Relaxed structures from a DFT study of Sb on As's site at the As core of the perfect 60° dislocation in GaAs (F-43m)

They can include metastable forms and reference structures, such as a clean host or a free molecule. Learned potentials proposed many of the starting structures, and made any amorphous part.

The defect in the dipole's cell (As287Ga288Sb, charge +2), relaxed in r2SCAN:
576
Lattice="18.9511 -19.7375 -0.8986 22.6495 19.7375 0.508 0 0 16.0337" pbc="T T T"
As 24.824 -0.432 -0.215
As 23.018 -3.705 0.021
Ga 18.358 -2.874 0.005
Ga 25.325 -2.867 0.024
Ga 23.182 -6.168 0.147
As 16.119 -3.752 0.087
As 20.641 -16.855 0.207
Ga 23.013 -16.014 0.212
As 23.185 -13.55 0.239
As 25.605 -10.265 0.239
Ga 20.928 -9.45 0.223
As 20.875 -6.988 0.164
As 27.957 -6.913 0.216
Ga 16.275 -6.205 0.215
As 30.337 -3.432 0.195
Ga 11.629 -3.181 0.172
Ga 16.124 -16.044 0.263
As 16.28 -13.591 0.32
Ga 25.544 -12.752 0.264
Ga 18.579 -12.741 0.262
As 18.625 -10.284 0.262
Ga 27.949 -9.428 0.285
Ga 30.3 -5.985 0.281
Ga 14.08 -9.518 0.378
As 14.031 -7.096 0.377
As 11.788 -10.3 0.501
Ga 32.878 -2.737 0.496
Ga 9.469 -6.377 0.594
As 7.157 -7.053 0.704
As 9.433 -3.972 0.698
As 40.425 -0.437 0.66
As 33.504 -0.318 0.737
Ga 35.914 0.443 0.691
As 36.463 2.865 0.833
Ga 5.156 -2.855 0.87
Ga 1.189 0.448 1.048
Ga 32.14 3.963 1.005
Ga 34.445 7.03 0.953
As 5.708 -0.425 1.074
As 8.83 2.794 1.149
As 29.904 3.107 1.142
As 32.132 6.352 1.055
Ga 8.114 0.419 1.154
Ga 27.566 7.071 1.237
Ga 29.815 10.271 1.152
As 11.316 6.05 1.285
As 13.661 9.465 1.29
As 27.523 9.493 1.25
Ga 25.327 13.588 1.334
Ga 11.373 3.53 1.353
Ga 25.453 3.744 1.418
As 18.419 6.17 1.423
As 25.318 6.188 1.355
Ga 13.667 6.954 1.354
Ga 20.726 6.993 1.412
As 20.675 9.452 1.381
Ga 16.01 10.286 1.36
Ga 22.979 10.284 1.351
As 23.026 12.741 1.377
As 16.065 12.769 1.36
Ga 18.427 13.562 1.399
As 25.493 16.045 1.413
As 16.279 2.869 1.502
As 23.217 2.864 1.516
Ga 18.587 3.709 1.515
As 18.621 16.024 1.457
Ga 20.993 16.865 1.463
As 14.442 -0.498 1.637
Ga 16.697 0.424 1.691
Ga 23.629 0.427 1.748
As 21.37 -0.434 1.773
As 28.272 -0.357 1.783
As 19.524 -3.711 2.031
Ga 14.927 -2.936 2.049
Ga 21.802 -2.876 1.996
As 26.605 -3.653 2.073
Ga 28.95 -2.768 2.129
Ga 30.269 0.903 2.069
Ga 19.533 -16.019 2.22
Ga 22.036 -12.728 2.244
As 22.093 -10.263 2.23
Ga 24.421 -9.447 2.233
As 17.424 -7.01 2.223
As 24.389 -6.972 2.168
Ga 19.703 -6.169 2.159
Ga 26.716 -6.132 2.196
As 17.203 -16.888 2.253
As 19.71 -13.561 2.259
Ga 15.185 -12.746 2.338
As 29.117 -10.3 2.312
Ga 17.486 -9.46 2.269
As 31.477 -6.878 2.317
As 12.714 -3.802 2.274
As 15.209 -10.313 2.365
Ga 12.856 -6.242 2.355
Ga 10.639 -9.52 2.52
Ga 33.856 -6.116 2.46
As 34.015 -3.634 2.507
As 10.608 -7.112 2.574
Ga 36.451 -2.861 2.568
Ga 6.074 -6.213 2.738
As 36.972 -0.432 2.684
Ga 39.353 0.418 2.674
As 6.163 -3.776 2.837
Ga 8.46 -3.088 2.781
Ga 32.571 0.728 2.783
Ga 35.464 3.784 2.857
As 35.542 6.206 2.936
As 2.272 -0.412 3.042
As 33.173 3.082 2.977
As 9.079 -0.728 3.084
Ga 4.643 0.448 3.084
As 5.203 2.873 3.109
Ga 30.999 7.113 3.081
As 30.966 9.518 3.135
Ga 7.643 3.644 3.16
Ga 28.765 3.904 3.164
As 7.757 6.129 3.176
As 28.721 6.311 3.224
Ga 10.131 6.919 3.269
As 24.117 9.458 3.346
Ga 12.489 10.333 3.274
Ga 26.397 10.304 3.272
As 26.427 12.742 3.318
As 12.686 2.747 3.372
As 26.601 2.915 3.428
As 14.889 6.147 3.379
As 21.89 6.165 3.421
Ga 17.221 6.984 3.414
Ga 24.169 7.009 3.364
As 17.185 9.456 3.372
Ga 19.516 10.272 3.385
As 19.573 12.735 3.4
Ga 21.901 13.566 3.392
Ga 24.426 16.892 3.436
Ga 13.174 0.295 3.536
As 19.777 2.868 3.544
Ga 15.013 3.672 3.463
Ga 22.053 3.711 3.506
As 22.095 16.024 3.456
As 17.892 -0.431 3.743
Ga 20.162 0.422 3.731
Ga 27.046 0.5 3.735
As 24.824 -0.429 3.795
As 23.016 -3.703 4.029
Ga 18.33 -2.87 4.003
Ga 25.324 -2.865 4.033
As 16.085 -3.738 4.082
As 20.645 -16.856 4.215
Ga 23.02 -16.018 4.217
As 23.188 -13.553 4.247
As 25.606 -10.269 4.249
Ga 20.928 -9.447 4.23
As 20.875 -6.986 4.171
As 27.957 -6.914 4.226
Ga 16.262 -6.188 4.218
Ga 23.182 -6.166 4.155
As 30.337 -3.432 4.204
Ga 16.124 -16.044 4.269
As 16.281 -13.593 4.324
Ga 25.548 -12.758 4.275
Ga 18.578 -12.738 4.268
As 18.625 -10.281 4.268
Ga 27.95 -9.429 4.297
As 14.002 -7.046 4.345
Ga 30.3 -5.986 4.29
Ga 14.065 -9.478 4.363
Ga 11.645 -3.025 4.357
As 11.159 -0.65 4.398
As 11.783 -10.285 4.502
Ga 32.876 -2.737 4.504
Ga 9.469 -6.37 4.613
As 7.16 -7.05 4.72
As 9.475 -3.982 4.737
As 40.431 -0.438 4.668
As 33.501 -0.318 4.744
Ga 35.909 0.444 4.696
As 36.462 2.865 4.84
Ga 5.172 -2.857 4.872
Ga 32.141 3.968 5.011
Ga 34.445 7.042 4.957
As 5.73 -0.441 5.074
Ga 8.155 0.346 5.082
Ga 1.201 0.445 5.053
As 29.906 3.109 5.149
As 32.134 6.357 5.061
As 8.829 2.755 5.16
Ga 27.566 7.074 5.246
Ga 29.815 10.276 5.162
Ga 11.354 3.481 5.323
As 11.317 6.021 5.288
As 13.659 9.456 5.298
As 27.525 9.495 5.259
Ga 25.333 13.588 5.34
Ga 25.451 3.745 5.426
As 18.413 6.163 5.431
As 25.318 6.189 5.364
Ga 13.656 6.941 5.358
Ga 20.721 6.99 5.42
As 20.674 9.449 5.388
Ga 16.006 10.28 5.367
Ga 22.978 10.283 5.358
As 23.03 12.74 5.384
As 16.065 12.765 5.368
Ga 18.425 13.56 5.407
As 25.507 16.042 5.418
As 16.262 2.852 5.504
As 23.215 2.864 5.525
Ga 18.568 3.701 5.522
As 18.621 16.023 5.465
Ga 20.995 16.864 5.47
As 14.448 -0.519 5.633
Ga 16.685 0.407 5.709
As 21.358 -0.434 5.776
As 28.275 -0.356 5.79
Ga 23.619 0.426 5.754
As 19.512 -3.709 6.029
Ga 21.792 -2.875 5.999
As 26.605 -3.652 6.08
Ga 14.934 -2.923 6.081
Ga 28.951 -2.767 6.137
Ga 30.271 0.905 6.077
Ga 19.532 -16.016 6.223
Ga 22.034 -12.725 6.247
As 22.092 -10.261 6.236
Ga 24.421 -9.445 6.239
As 17.416 -7.005 6.222
As 24.389 -6.971 6.175
Ga 19.696 -6.166 6.162
Ga 26.716 -6.131 6.204
As 17.202 -16.89 6.257
As 19.709 -13.559 6.264
Ga 15.183 -12.739 6.333
As 15.202 -10.303 6.347
As 29.117 -10.313 6.32
Ga 17.482 -9.456 6.273
As 31.475 -6.883 6.325
As 12.756 -3.87 6.335
Ga 12.87 -6.286 6.379
Ga 10.637 -9.528 6.533
Ga 33.853 -6.12 6.467
As 34.012 -3.637 6.514
As 10.611 -7.126 6.587
Ga 36.447 -2.863 6.573
As 36.965 -0.433 6.687
Ga 39.343 0.418 6.673
Ga 6.072 -6.212 6.75
Ga 8.458 -3.089 6.792
Ga 32.574 0.73 6.792
As 6.16 -3.777 6.851
Ga 35.464 3.787 6.862
As 35.541 6.21 6.939
As 2.281 -0.413 7.049
As 33.175 3.084 6.983
As 9.068 -0.726 7.135
Ga 4.662 0.438 7.075
As 5.202 2.867 7.117
Ga 30.998 7.11 7.089
As 30.965 9.513 7.143
Ga 7.643 3.622 7.157
Ga 28.765 3.902 7.171
As 7.759 6.112 7.184
As 28.72 6.309 7.231
Ga 10.134 6.899 7.269
Ga 12.487 10.326 7.281
Ga 26.395 10.303 7.28
As 26.425 12.74 7.327
As 12.67 2.72 7.365
As 26.601 2.914 7.435
As 14.882 6.133 7.384
As 21.887 6.163 7.428
Ga 17.214 6.976 7.421
Ga 24.166 7.008 7.371
As 17.182 9.45 7.379
As 24.115 9.457 7.354
Ga 19.513 10.268 7.393
As 19.573 12.732 7.407
Ga 21.902 13.565 7.398
Ga 24.433 16.891 7.438
Ga 13.148 0.265 7.525
As 19.77 2.864 7.549
Ga 14.996 3.653 7.464
Ga 22.047 3.709 7.513
As 22.1 16.023 7.462
Ga 20.16 0.42 7.745
Ga 27.045 0.499 7.74
As 17.893 -0.439 7.755
As 24.824 -0.43 7.798
As 23.014 -3.703 8.032
Ga 18.34 -2.875 8.016
Ga 25.321 -2.866 8.038
As 16.1 -3.746 8.1
As 20.638 -16.855 8.218
Ga 23.011 -16.01 8.215
Ga 20.926 -9.448 8.235
As 20.873 -6.986 8.174
As 27.957 -6.916 8.233
Ga 16.269 -6.194 8.23
Ga 23.18 -6.166 8.16
As 30.337 -3.433 8.212
Ga 16.124 -16.045 8.272
As 16.28 -13.592 8.322
As 23.184 -13.548 8.251
Ga 25.545 -12.756 8.275
Ga 18.578 -12.739 8.274
As 18.623 -10.281 8.272
As 25.605 -10.268 8.254
Ga 27.95 -9.432 8.3
As 14.028 -7.099 8.348
Ga 30.299 -5.987 8.297
Ga 14.077 -9.519 8.369
Ga 11.649 -3.062 8.362
As 11.786 -10.299 8.511
Ga 32.877 -2.737 8.512
As 11.157 -0.69 8.451
Ga 9.468 -6.387 8.623
As 7.158 -7.059 8.728
As 9.472 -4 8.746
As 40.413 -0.438 8.666
Ga 35.913 0.444 8.705
As 33.504 -0.318 8.752
As 36.462 2.866 8.846
Ga 5.162 -2.861 8.879
Ga 1.171 0.449 9.039
Ga 32.14 3.963 9.019
Ga 34.445 7.032 8.966
As 5.709 -0.443 9.097
Ga 8.137 0.338 9.115
As 32.132 6.351 9.069
As 8.817 2.745 9.18
As 29.905 3.104 9.156
Ga 29.813 10.268 9.17
Ga 11.342 3.457 9.314
As 11.316 6.004 9.298
Ga 27.565 7.07 9.253
As 13.657 9.449 9.306
As 27.522 9.49 9.268
Ga 25.328 13.584 9.347
Ga 25.451 3.743 9.433
As 18.408 6.156 9.438
As 25.316 6.187 9.371
Ga 13.654 6.932 9.362
Ga 20.717 6.985 9.427
As 20.67 9.445 9.396
Ga 16.004 10.276 9.374
Ga 22.975 10.28 9.366
As 23.025 12.736 9.392
As 16.062 12.762 9.375
Ga 18.422 13.557 9.412
As 25.499 16.038 9.427
As 16.255 2.839 9.509
As 23.216 2.862 9.53
Ga 18.564 3.693 9.528
As 18.615 16.021 9.47
Ga 20.986 16.862 9.47
As 14.424 -0.535 9.668
Ga 16.675 0.393 9.717
As 21.37 -0.436 9.78
As 28.272 -0.358 9.797
Ga 23.628 0.425 9.76
As 19.525 -3.714 10.039
Ga 21.802 -2.878 10.009
As 26.603 -3.654 10.087
Ga 14.95 -2.934 10.099
Ga 28.949 -2.769 10.144
Ga 30.27 0.9 10.083
Ga 19.531 -16.019 10.231
As 22.09 -10.262 10.244
Ga 24.419 -9.446 10.245
As 17.426 -7.013 10.231
As 24.387 -6.972 10.181
Ga 19.704 -6.17 10.172
Ga 26.714 -6.132 10.21
As 17.2 -16.885 10.267
As 19.707 -13.561 10.272
Ga 15.189 -12.759 10.342
Ga 22.033 -12.726 10.256
As 29.117 -10.312 10.325
Ga 17.487 -9.464 10.282
As 31.475 -6.882 10.332
As 12.794 -3.956 10.294
As 15.214 -10.33 10.355
Ga 12.886 -6.364 10.369
Ga 10.636 -9.549 10.541
Ga 33.854 -6.119 10.474
As 34.014 -3.635 10.522
As 10.609 -7.148 10.596
Ga 36.45 -2.861 10.582
As 36.97 -0.432 10.698
Ga 39.35 0.42 10.686
Ga 6.066 -6.226 10.756
Ga 8.45 -3.132 10.796
Ga 32.573 0.727 10.8
As 6.147 -3.789 10.859
Ga 35.464 3.781 10.871
As 35.542 6.203 10.948
As 2.222 -0.411 11.04
Ga 4.567 0.462 11.04
As 33.174 3.081 10.992
As 5.185 2.875 11.117
Ga 30.996 7.1 11.096
As 8.993 -0.753 11.216
Ga 7.629 3.64 11.16
Ga 28.764 3.896 11.179
As 7.751 6.124 11.189
As 28.718 6.302 11.239
As 30.962 9.501 11.15
Ga 10.13 6.901 11.269
Ga 12.486 10.328 11.286
Ga 26.392 10.298 11.287
As 26.419 12.735 11.335
As 12.667 2.732 11.395
As 26.599 2.911 11.443
As 14.883 6.132 11.392
As 21.888 6.163 11.435
Ga 17.217 6.974 11.429
Ga 24.167 7.006 11.379
As 17.18 9.448 11.387
As 24.112 9.454 11.362
Ga 19.511 10.266 11.4
As 19.567 12.73 11.414
Ga 21.894 13.562 11.404
Ga 24.406 16.888 11.435
Ga 15.015 3.656 11.478
Ga 22.052 3.709 11.519
As 22.081 16.02 11.466
Ga 13.294 0.343 11.631
As 19.776 2.864 11.554
As 17.919 -0.442 11.749
Ga 20.181 0.42 11.746
Ga 27.046 0.497 11.75
As 24.824 -0.432 11.808
As 23.017 -3.705 12.044
Ga 18.359 -2.878 12.025
Ga 25.324 -2.868 12.048
As 16.119 -3.754 12.107
As 20.638 -16.855 12.23
Ga 23.01 -16.014 12.227
Ga 20.926 -9.45 12.246
As 20.874 -6.988 12.186
As 27.957 -6.915 12.24
Ga 16.279 -6.208 12.239
Ga 23.182 -6.168 12.171
As 30.337 -3.433 12.22
Ga 16.124 -16.044 12.286
As 16.279 -13.591 12.341
As 23.183 -13.55 12.261
Ga 25.542 -12.752 12.284
Ga 18.578 -12.742 12.285
As 18.624 -10.285 12.284
As 25.603 -10.265 12.262
Ga 27.949 -9.431 12.307
As 14.047 -7.139 12.346
Ga 30.299 -5.986 12.305
Ga 11.69 -3.321 12.336
As 11.265 -0.916 12.269
Ga 14.088 -9.551 12.375
As 11.788 -10.307 12.521
Ga 32.877 -2.737 12.52
Ga 9.46 -6.43 12.635
As 7.145 -7.079 12.735
As 40.422 -0.436 12.684
Ga 35.914 0.443 12.715
As 9.445 -4.04 12.759
As 33.503 -0.318 12.761
Ga 5.124 -2.862 12.867
As 36.462 2.865 12.857
As 5.584 -0.422 13.045
Ga 32.139 3.96 13.028
Ga 34.444 7.025 12.976
Ga 1.185 0.449 13.069
Ga 7.933 0.394 13.077
As 32.131 6.348 13.078
As 8.787 2.75 13.178
As 29.904 3.103 13.166
Ga 29.807 10.251 13.177
Ga 11.344 3.488 13.34
As 11.312 6.022 13.306
Ga 27.562 7.062 13.261
As 13.658 9.456 13.313
As 27.515 9.482 13.275
Ga 25.45 3.74 13.441
As 18.416 6.164 13.447
As 25.313 6.183 13.379
Ga 13.66 6.942 13.37
Ga 20.724 6.989 13.435
As 20.671 9.448 13.404
Ga 16.007 10.28 13.382
Ga 22.975 10.28 13.373
As 23.019 12.736 13.399
As 16.063 12.765 13.383
Ga 18.424 13.56 13.422
Ga 25.318 13.583 13.352
As 25.47 16.038 13.425
As 16.277 2.852 13.522
As 23.215 2.861 13.539
Ga 18.584 3.703 13.535
As 18.618 16.023 13.481
Ga 20.99 16.864 13.485
As 14.506 -0.506 13.705
Ga 16.759 0.411 13.72
As 21.369 -0.437 13.793
As 28.273 -0.359 13.807
Ga 23.628 0.424 13.771
Ga 21.805 -2.878 14.02
As 19.527 -3.714 14.054
As 26.604 -3.654 14.097
Ga 14.974 -2.948 14.099
Ga 30.271 0.899 14.094
Ga 19.532 -16.019 14.244
As 17.426 -7.016 14.246
As 24.388 -6.972 14.192
Ga 19.704 -6.171 14.184
Ga 26.715 -6.132 14.22
Ga 28.95 -2.769 14.153
As 17.201 -16.887 14.279
As 19.708 -13.561 14.283
Ga 22.034 -12.727 14.267
As 22.091 -10.263 14.254
As 29.116 -10.305 14.334
Ga 17.486 -9.467 14.294
Ga 24.42 -9.446 14.256
As 31.476 -6.88 14.341
As 12.854 -4.042 14.306
Ga 15.186 -12.748 14.362
As 15.207 -10.315 14.386
Ga 12.919 -6.438 14.378
Ga 33.855 -6.118 14.484
As 34.014 -3.635 14.532
Ga 10.635 -9.555 14.552
As 10.619 -7.155 14.606
Ga 36.45 -2.861 14.593
As 36.969 -0.432 14.709
Ga 39.349 0.419 14.699
Ga 6.04 -6.252 14.759
Ga 8.347 -3.164 14.778
Ga 32.573 0.727 14.81
As 6.067 -3.818 14.851
Ga 35.464 3.782 14.882
Sb 11.18 -0.804 14.985
As 33.174 3.082 15.002
As 35.542 6.204 14.961
As 8.634 -0.726 15.096
As 2.259 -0.411 15.07
Ga 4.623 0.457 15.105
As 5.191 2.878 15.133
Ga 30.995 7.098 15.106
Ga 7.625 3.647 15.171
Ga 28.763 3.897 15.188
As 7.751 6.13 15.198
As 28.717 6.303 15.248
As 30.96 9.5 15.16
Ga 10.127 6.912 15.283
Ga 12.488 10.331 15.296
Ga 26.385 10.288 15.296
As 26.398 12.722 15.342
As 12.717 2.859 15.421
As 14.906 6.18 15.402
As 21.887 6.162 15.445
Ga 17.238 7.002 15.438
Ga 24.165 7.003 15.388
As 24.106 9.449 15.371
As 17.191 9.468 15.396
Ga 19.521 10.278 15.41
As 19.574 12.739 15.424
Ga 21.902 13.568 15.416
As 26.599 2.911 15.452
Ga 15.069 3.721 15.493
Ga 22.054 3.709 15.529
As 22.092 16.025 15.48
Ga 24.422 16.892 15.457
Ga 13.389 0.51 15.632
As 19.779 2.866 15.566
As 17.92 -0.436 15.779
Ga 20.183 0.423 15.763
Ga 27.045 0.497 15.76
